- Mg2Zn4SeS4Te (Cm): r2SCANh (remark: doubtful: it includes the strain energy of another functional's geometry) formation energy referenced to the Cm phases of Mg<sub>2</sub>Zn<sub>4</sub>Se<sub>5</sub>Te and Mg<sub>2</sub>Zn<sub>4</sub>S<sub>5</sub>Te -8.128 meV/atom